compound  case  functional  remark  surface preparation energy (distortion to the adsorption geometry) [eV]  E$_{def}$(adsorbate) [eV]  adsorbate-surface interaction energy relative to the deformed fragments [eV]  nonlocal dispersion contribution to the adsorption energy [eV]
(3-aminopropyl)triethoxysilane adsorbed on dried amorphous SiO2, with strained, exposed Si and 1.4 free OH per nm²  coverage 0.69 per nm², intact  r2SCAN+rVV10  one small patch, and a learned potential made the glass; the surface is metastable, as it has a lower form  1.25  0.28  -4.18  -0.71